Hf$_3$Mo$_4$S$_{14}$ (No. 149)
functional: HSE06
calculated VBM–CBM gap: 1.24 eV

Cd$_2$ZnO$_3$ (No. 44)
functional: r2SCAN+rVV10
ΔE$_f$: -1.33 eV atom⁻¹

Hf3TiNi4Ge4 (P-43m)
functional: r2SCAN
ΔE$_f$: -0.78 eV atom⁻¹

Ca$_6$CBi$_2$ (No. 123)
functional: r2SCAN
ΔE$_f$: -0.62 eV atom⁻¹

Ca$_2$FeOsO$_6$ (No. 33)
functional: r2SCAN+U
rigidity modulus: 81 GPa
elastic modulus (E): 210 GPa

ZrGeO$_4$ (zirconium orthogermanate) (No. 88), temperature: 300, mass of: Ge, mass: 28.1
functional: Boltzmann equation in r2SCAN, with Ge's mass set to 28.1
off-diagonal share of the phonon thermal conductivity at 300 K from r2SCAN Boltzmann transport with one atomic species assigned a different mass: 3.07 %
4-phonon to total scattering rate ratio τ$_{4ph}$⁻¹/τ$_{tot}$⁻¹ for heat-carrying modes with one element's mass rescaled (phonon BTE, r2SCAN, 300 K): 2.0 %
phonon mean free path at 50% cumulative lattice thermal conductivity at 300 K (BTE, r2SCAN, one element's mass changed): 41.3 nm
a-axis lattice thermal conductivity κ$_{lat}$ at 300 K with mass substitution on one element (r2SCAN, phonon BTE): 13.84 W/m-K
b-direction κ$_{ph}$ at 300 K from the Peierls–Boltzmann equation at the r²SCAN level, with one element assigned a different atomic mass: 13.84 W/m-K
lattice thermal conductivity along the c axis at 300 K (BTE, r2SCAN, one element's mass modified): 10.48 W/m-K

MgBeNF (R-3m)
functional: rev-vdW-DF2
calculated VBM–CBM gap: 3.82 eV

GdSiBO$_5$ (No. 144)
functional: r2SCAN
remark: the magnetic order is undecided
maximum atomic magnetic moment μ$_{max}$: 6.88 μ_B
saturation magnetisation μ_0M_s: 0.95 T
min(E$_{non}$-FM) − E$_{FM}$: 0.0 meV per magnetic atom

AgCd$_3$ (No. 221)
functional: r2SCAN
incompressibility: 68 GPa

TiSe$_5$ (No. 42)
functional: r2SCAN+D4
ρ$_{calc}$: 4.82 g cm⁻³
energy above the lowest-energy combination of other phases: 73 meV atom⁻¹
N(E$_F$): 0.01 per eV per atom

MgTa3O8 (Immm)
functional: r2SCAN
calculated VBM–CBM gap: 0.00 eV

β-iron(II) sulphate
functional: r2SCAN+U
maximum atomic magnetic moment μ$_{max}$: 3.44 μ_B
saturation magnetisation μ_0M_s: 0.00 T
min(E$_{non}$-FM) − E$_{FM}$: -4 meV per magnetic atom
experiment: FeSO4 (orthorhombic, Cmcm): ordered moment = 4.1 μB (for Fe, 4.2 K)

MoOF$_3$ (molybdenum oxide trifluoride) (No. 44), temperature: 300
functional: HSE06+D3
Γ$_{4ph}$/Γ$_{total}$ of heat-carrying modes (300 K, BTE, HSE06): 25.7 %
phonon mean free path at which the normalized cumulative κ$_L$ reaches 0.5 (BTE with HSE06, T = 300 K): 8.4 nm

(111)-oriented LiMg$_2$SbP surface (No. 8)
functional: r2SCAN+rVV10
surface energy per unit area: 0.66 J m-2

tetragonal Na3PS4 (P-421c), (101) surface
functional: r2SCAN+rVV10
surface energy per unit area: 0.39 J m-2

BeFeF4 (Cmcm), (112) surface
functional: r2SCAN+rVV10
valence band maximum below the vacuum level: 4.58 eV

PbHf$_3$O$_8$ (No. 71)
functional: a calculation of effective masses (r2SCAN on HSE06's structure, without spin-orbit coupling)
VB1–VB2 splitting at the VBM: 0.48 eV

In$_4$Sn$_3$ (No. 166)
functional: r2SCAN, from the Fermi surface
⟨ω$_p$⟩: 8.62 eV

RbSnSb (P63mc), temperature: 600, bands: hse06, carriers: electrons, doping: 19
functional: strained cells' stresses (r2SCAN)
longitudinal modulus used as AMSET input: 43 GPa

FeAl (iron monoaluminide) (No. 123), (101) face
functional: r2SCAN
surface energy per unit area: 1.80 J m-2

CuGeSi$_3$As$_3$ (No. 160)
functional: r2SCAN
incompressibility: 79 GPa

chalcopyrite Ga$_{0.5}$Al$_{0.5}$N
functional: r2SCAN+rVV10
cell volume per atom: 10.8 Å^3/atom

HgP$_2$ (No. 33), temperature: 300
functional: derived from AMSET without the carriers' screening of phonons (r2SCAN's bands fitted to HSE06's, with spin-orbit coupling), and from the phonons' Boltzmann equation (r2SCAN+rVV10)
dimensionless figure of merit at 600 K, optimized over hole concentration, with the phonon thermal conductivity scaled from 300 K: 0.9

Rb$_3$Ge$_2$Br$_7$ (No. 14)
functional: r2SCAN+rVV10
incompressibility: 15 GPa